lutetium fluoride (space group P-3m1, trigonal), (10-10) surface plane, 10.1-Å-thick slab | PBE | computed minimum direct band gap 6.564 eV
theta-aluminum oxide, (110) surface plane, 5.7-Å-thick slab | PBE+D3(BJ) (remark: doubtful: it includes the strain energy of another functional's geometry) | surface energy γ 1.83 J/m2 [experimental value: Al2O3 (phase not stated): mean surface energy = 0.905 J/m² (face)]
W2MoS6 (space group Cm, monoclinic), nanosheet, 2-layer | PBE | computed minimum direct band gap 1.229 eV
In2S3 (space group R-3m), sheet, 2 layers | PET-OMat-S+D3(BJ) (machine-learned potential) | energy of cleavage 0.35 J/m2
ZrTiO4 (space group C2/m), Nb substituting for Ti, 1 in 6 | r2SCAN+rVV10 (remark: doubtful: it includes the strain energy of another functional's geometry) | ΔE_sub 2.09 eV
scheelite-type ZnCaF4, (001) surface plane, 5.5-Å-thick slab | PBEsol | E_vac − E_CBM 3.05 eV
MgCaTe2 (space group P3m1, trigonal), (11-20) surface plane, 7.1-Å-thick slab | PET-OMAD-S (machine-learned potential) | surface energy γ 0.31 J/m2
auricupride (Cu3Au) | rSCAN | computed energy band gap 0.00 eV [experimental value: band gap = 0 eV (a metal, no gap)]
ZrBeSi (space group P63/mmc), (11-20) surface, 9.3 Å film | LDA | work function φ 4.43 eV
AgAu (space group P-6m2, hexagonal), neutral Au_{i} center, 36 atoms per supercell | PBE (remark: doubtful) | DOS near EF (about ±0.4 eV) 0.285 states/eV per atom
CdZn4S4Te (space group R3m) | PET-OMAD-S+D3(BJ) (machine-learned potential) | bulk modulus B0 69 GPa
Li3LaCSe (space group P3m1), (11-20) surface, 8.1 Å film | HSE06@PBE | computed minimum direct band gap 1.806 eV
platinum diarsenide (space group Pa-3, cubic), Ir_{Pt} center, 1 in every 8 substituted | r2SCAN+rVV10 (remark: doubtful: it includes the strain energy of another functional's geometry) | ΔE_sub 0.37 eV
Ge3Si3N8 (space group Pm), Al substituting for Ge (site 2 of 3), 1 in 6 | PET-OMat-S (machine-learned potential) | ΔE_sub -1.62 eV
ordered In0.2Al0.8P0.5Sb0.2As0.3 (space group Cm, monoclinic) | r2SCAN | mean Sb–neighbor distance (4 nearest neighbors) 2.641 Å | mean As–neighbor distance (4 nearest neighbors) 2.507 Å
Sc3InN4 (space group P4/mmm), neutral N vacancy (next to 6 Sc), 32-atom cell, from the pure elements | vdW-DF (remark: doubtful: it includes the strain energy of another functional's geometry) | E_f 4.42 eV
Au3Bi (space group Pmmn), (100) surface, 9.3 Å film | RPBE | DOS near EF (about ±0.2 eV) 0.360 states/eV per atom
NiAs-type scandium monotelluride (space group P63/mmc, hexagonal) | PBEsol | volume per atom 24.4 A^3/atom
SnInAg6 (space group P4/mmm, tetragonal), neutral In_{Ag} center (next to 8 Ag and 4 In), 32 atoms per supercell | PBE | average displacement of first-nearest-neighbor atoms away from the defect site 0.040 Å | maximum host-atom displacement 0.093 Å
MgKAs (space group P63mc, hexagonal), (11-20) surface plane, 8.9-Å-thick slab | PBEsol | E_vac − E_VBM 2.68 eV
α-cesium chloride (space group Pm-3m, cubic), (110) surface plane, 11.5-Å-thick slab | PBEsol | E_vac − E_VBM 5.46 eV [experimental value: CsCl (Pm-3m): ionisation energy = 7.71 eV (photoelectric threshold)]
columbite-type tin dioxide, (100) surface plane, 9.5-Å-thick slab | LAK | E_vac − E_VBM 8.33 eV [experimental value: SnO2 (P42/mnm): ionisation energy = 8.6 eV]
hexagonal cesium magnesium chloride, (11-20) surface plane, 7.5-Å-thick slab | PBEsol | E_vac − E_CBM 1.40 eV
NiLaBN (space group P4/nmm, tetragonal), neutral B_{Ni} center, 32 atoms per supercell | r2SCAN | DOS near EF (about ±0.4 eV) 0.340 states/eV per atom
ordered W0.5Mo0.5Si2 (space group P4/mmm, tetragonal), (110) surface plane, 6.8-Å-thick slab | optB88-vdW (remark: doubtful: it includes the strain energy of another functional's geometry) | surface energy γ 2.30 J/m2
GeSi5 (space group P3m1, trigonal), (11-20) surface plane, hydrogen-terminated film, 5.9 Å thick | PBE | E_vac − E_VBM 4.84 eV
Co3Rh2Ir (space group P1, triclinic) | PBEsol | net magnetic moment μ 0.94 μ_B/atom
BiAlW (space group I4mm, tetragonal), neutral Bi_{W} center, 27 atoms per supercell | PBE | average displacement of first-nearest-neighbor atoms away from the defect site 0.078 Å | maximum host-atom displacement 0.135 Å
FeSi-type chromium monosilicide | PBE | DOS near EF (about ±0.4 eV) 0.970 states/eV per atom
MoSSe (space group Cm, monoclinic), nanosheet, thickness 1 layer | HSE06@PBE | E_vac − E_CBM 3.54 eV
VTaC2 (space group P4/mmm, tetragonal), (110) surface plane, 4.3-Å-thick slab | r2SCAN | DOS near EF (about ±0.2 eV) 0.448 states/eV per atom
ordered TaW0.5Mo0.5N2 (space group P-6m2, hexagonal), Nb_{W} center, 1 in every 4 substituted | PBE | a 2.894 Å | lattice parameter c 11.67 Å | average distance from the dopant site to its 6 nearest neighbors 2.183 Å | atomic volume change ΔΩ/Ω0 0.300 %